First-principles data

PBE+D3 gives GeSiS₂Se₂ (space group C2) (C2 order with 50% unlike pairs) (remark: doubtful: it includes the strain energy of another functional's geometry) an energy relative to the C2 order with 67% unlike pairs of 2.503 meV/atom.